First-principles data

formula	method	remark	relaxed-ion inverse interface capacitance [m²/F]	relaxed-ion interfacial contribution to the equivalent oxide thickness [Å]
tetragonal LaOBr (001) on cubic RuAl (100)	r2SCAN+rVV10	an idealized interface; this method failed its lab check	-1.2	-0.4
orthorhombic SrHfO3 (101) on hexagonal Ru (10-10)	r2SCAN+rVV10	an idealized interface; this method failed its lab check	0.6	0.2
cubic SrF2 (110) on tetragonal Mo2N (001)	r2SCAN+rVV10	an idealized interface; this method failed its lab check	-3.5	-1.2
orthorhombic CaZrO3 (010) on cubic VN (100)	r2SCAN+rVV10	it rests on a soft mode; an idealized interface; this method failed its lab check	0.4	0.1